DFT results

4H-SiC (P6$_{3}$mc), complex of a Mg-for-Si substitution and F at an interstitial site, hexagonal Si site, spin moment 1 μB in charge state -2 and 0 μB in charge state -3
functional: DD-r2SCAN
remark: one charge is never the lowest (negative U); the pair isn't bound at some charges
ΔQ (-2/-3): 1.37 amu^½ Å
largest atomic displacement between the -2 and -3 charge states: 0.18 Å

monoclinic (P21/c) Hf0.5Zr0.5O2 with Y on 12.5% of the cation sites and Mo on 6.25% of the cation sites, stress-free, one quasi-random Hf13Zr13Y4Mo2O64 cell
functional: DFT-LDA
remark: not checked against measurements
relative energy (polar Pca2_1 phase = 0): -33.5 meV per formula unit